Computed values

PBE+D3(BJ) run on MgCuSn (F-43m) (remark: doubtful) finished: density of states within about 0.4 eV of the Fermi level = 0.353 states/eV per atom